DFT results

aminated (001) face of monoclinic-phase HfO2 carrying 3.8 bridge-bonded NH2 and 3.8 bridge-bonded OH per square nanometer, after adsorbing 7.6 molecules of HF per square nanometer, removal of one surface atom as H2O(g), 1.05 nm² surface cell; HSE06//r2SCAN+rVV10 (remark: not checked against measurements; a rebuilt layer, which a real surface needn't reach; an upper bound; the starting surface has a lower form); lowest removal energy found among the sites, with any ligands supplied by the surface: 1.72 eV
O2Zr in Pca21, #29, polar orthorhombic structure with a > c > b, pulled along [010], all other stress components relaxed to zero; r2SCAN meta-GGA; strain energy at 13.8% tensile strain: 198.2 meV/atom; strain energy at 15% tensile strain: 229.1 meV/atom; strain energy at 16.2% tensile strain: 259.4 meV/atom; strain energy at 17.5% tensile strain: 288.0 meV/atom